formula; space group; method; shear modulus [GPa]; Young's modulus [GPa]
orthorhombic LaZn₃In; Cmme; r2SCAN+rVV10; 43; 108